formula; space group; system; method; remark; result
Cd4MnPd5; P4/mmm, no. 123; NSP calculation; DFT-HSE06; doubtful: the cell isn't fully relaxed; theoretical E_gap 0.00 eV
MnNiSn4; P4/mmm, no. 123; -; PET-OMat-S (machine-learned potential); "not the ground state; without LO-TO splitting"; maximum zone-center phonon frequency (no LO-TO splitting) 175 1/cm
IBrCl2; P-1, no. 2; -; MVS; doubtful; electron effective mass 0.68 m_0
MnCo2Zn; Fm-3m, no. 225; -; DFT-r2SCAN; -; net magnetic moment μ 1.47 μB/atom